Computed values

Q: What does r2SCAN+rVV10 give for Cd4TeSe3(0 0 1) (Pmm2) (terminated by half a plane of Cd, with 2 Se beneath, from the bulk band edges)?
A: The ionization potential (IP) is 5.45 eV.

Task: estimate the HSE06 hybrid DFT result for α-magnesium pyrovanadate(0 0 1) (P2_1/c) (terminated by O (out of MgVO), with half a plane of O, MgV (out of MgVO) and O beneath, from the bulk band edges).
Answer: ionization potential (IP) 9.32 eV

Task: estimate the r2SCAN meta-GGA result for the (102) surface of Hf3ZrO8 (P-1) (ending in 4 O over 2 O, from the bulk band edges).
Answer: ionization potential (IP) 6.26 eV

Q: What does r2SCAN meta-GGA give for AgZnGaS3(0 1 0) (Cm) (AgZnGaS3-terminated, with AgZnGaS3 beneath, from the bulk band edges)?
A: The ionization potential (IP) is 5.64 eV.

Task: estimate the HSE06 hybrid DFT result for hexagonal YGaO3(10-10) (P6_3cm) (O-terminated, with YGaO, O and YGaO3 beneath, from the bulk band edges).
Answer: ionization potential (IP) 6.55 eV

Task: estimate the r2SCAN meta-GGA result for LuBiO3(1 1 -1) (C2/c) (O-terminated, with BiO beneath, from the bulk band edges).
Answer: ionization potential (IP) 7.04 eV

Task: estimate the r2SCAN meta-GGA result for Cu2MgSiSeS3(1 1 1) (Cm) (Cu-terminated, with S beneath, from the bulk band edges).
Answer: ionization potential (IP) 5.31 eV

Task: estimate the r2SCAN meta-GGA result for the (001) surface of YWN3 (P21/m) (ending in N over W, from the bulk band edges).
Answer: ionization potential (IP) 6.15 eV

Q: What does r2SCAN meta-GGA give for the (010) surface of Ca3TeO6 (P21/c) (ending in O over O and CaO, from the bulk band edges)?
A: The ionization potential (IP) is 6.71 eV.

Task: estimate the HSE06 hybrid DFT result for the (0 1 0) surface of LaYO2(O2) (Cm) (LaYO2(O2)-terminated, with LaYO2(O2) beneath, from the bulk band edges).
Answer: ionization potential (IP) 5.46 eV

Q: What does r2SCAN meta-GGA give for the (2 3 0) surface of Li3TaO4 (lithium orthotantalate) (Pmn2_1) (terminated by LiO (out of Li3TaO4), with Li2TaO3 (out of Li3TaO4) and Li3TaO4 beneath, from the bulk band edges)?
A: The ionization potential (IP) is 6.78 eV.

Q: What does HSE06 hybrid DFT give for AuIn5Te8(0 0 1) (C2) (InTe2-terminated, with Te beneath, from the bulk band edges)?
A: The ionization potential (IP) is 4.97 eV.

Q: What does r2SCAN+rVV10 give for the (100) surface of Ba4In2Te2S5 (P4/mbm) (ending in Te over BaS2, from the bulk band edges)?
A: The ionization potential (IP) is 5.09 eV.

Q: What does HSE06 hybrid DFT give for the (0 0 1) surface of lindbergite (MnC2O4·2H2O) (terminated by 2 O, with CH2 beneath, from the bulk band edges)?
A: The ionization potential (IP) is 7.69 eV.

Q: What does r2SCAN+rVV10 give for the (110) surface of MgCd7Te8 (F-43m) (ending in half a plane of Cd4Te4 over MgCd3Te4, from the bulk band edges)?
A: The ionization potential (IP) is 5.73 eV.

Task: estimate the r2SCAN meta-GGA result for Ge5Si11(0 1 0) (P1) (Ge-terminated, with Si and Ge beneath, from the bulk band edges).
Answer: ionization potential (IP) 4.98 eV

Task: estimate the r2SCAN meta-GGA result for PrPS4(1 0 1) (I4_1/acd) (terminated by 3 S, with 2 S beneath, from the bulk band edges) (remark: 4f levels left out).
Answer: ionization potential (IP) 6.16 eV

Task: estimate the r2SCAN meta-GGA result for the (1 0 -2) surface of Sn(SeO3)2 (tin(IV) selenite) (P2_1/c) (O-terminated, with O and O beneath, from the bulk band edges).
Answer: ionization potential (IP) 8.92 eV

Q: What does r2SCAN meta-GGA give for α-manganese selenide(2 1 0) (Fm-3m) (MnSe-terminated, with MnSe beneath, from the bulk band edges)?
A: The ionization potential (IP) is 4.71 eV.

Task: estimate the HSE06 hybrid DFT result for Tl2AlF5(0 1 0) (Cmcm) (terminated by half a plane of Tl, with F beneath, from the bulk band edges).
Answer: ionization potential (IP) 6.83 eV

Task: estimate the HSE06 hybrid DFT result for Ba3SrRu2O9(0 1 0) (C2/c) (terminated by 2 Ba (out of Ba2Ru2), with 2 O, 2 O, 2 Ru (out of Ba2Ru2) and 4 O beneath, from the bulk band edges).
Answer: ionization potential (IP) 4.34 eV

Task: estimate the r2SCAN+rVV10 result for Ca5Ga2Sb6(1 0 0) (Pbam) (terminated by Ca (out of CaGa), with Ga (out of CaGa) and Sb beneath, from the bulk band edges).
Answer: ionization potential (IP) 2.50 eV

Q: What does HSE06 hybrid DFT give for the (0001) surface of MoSeS (molybdenum sulfide selenide) (P-6m2) (S-terminated, with Mo beneath, from the bulk band edges)?
A: The ionization potential (IP) is 5.58 eV.

Task: estimate the HSE06 hybrid DFT result for the (111) surface of MgSc2O4 (Fd-3m) (ending in half a plane of Sc over Mg, from the bulk band edges).
Answer: ionization potential (IP) 5.23 eV

Task: estimate the HSE06 hybrid DFT result for the (110) surface of Ag2GeTe3 (Cmc21) (ending in GeTe2 over Ag, from the bulk band edges).
Answer: ionization potential (IP) 5.32 eV

Task: estimate the HSE06 hybrid DFT result for MgCdSn2As4(1 1 0) (I-4) (CdSnAs2-terminated, with MgSnAs2 beneath, from the bulk band edges).
Answer: ionization potential (IP) 5.43 eV

Q: What does r2SCAN+U give for Ge2MoO6(1 1 0) (C2/c) (Ge-terminated, with 3 O beneath, from the bulk band edges)?
A: The ionization potential (IP) is 6.63 eV.

Task: estimate the r2SCAN meta-GGA result for the (1 0 1) surface of Cu3PSe4 (copper selenophosphate) (I-42m) (terminated by half a plane of Cu, with Se and Cu beneath, from the bulk band edges).
Answer: ionization potential (IP) 4.63 eV

Q: What does HSE06 hybrid DFT give for the (0 1 0) surface of La2Si2O7 (lanthanum disilicate) (C2/m) (La-terminated, with 2 O beneath, from the bulk band edges)?
A: The ionization potential (IP) is 5.69 eV.

Task: estimate the r2SCAN meta-GGA result for Sr3V2H2O5(1 0 1) (Immm) (terminated by half a plane of Sr, with H, Sr and O beneath, from the bulk band edges).
Answer: ionization potential (IP) 1.91 eV

Task: estimate the HSE06 hybrid DFT result for the (100) surface of SrCu2S2 (Pnma) (ending in Cu over Cu and S, from the bulk band edges).
Answer: ionization potential (IP) 5.32 eV

Q: What does r2SCAN meta-GGA give for the (1 0 0) surface of TTCP (tetracalcium phosphate) (Ca-terminated, with CaO, 2 O and O beneath, from the bulk band edges)?
A: The ionization potential (IP) is 5.05 eV.